DFT results

Compound & Symmetry & System & Method & E_surf [J m-2] \\
\hline
LaO & Cmcm & (010) surface & r²SCAN+rVV10 & 0.29 \\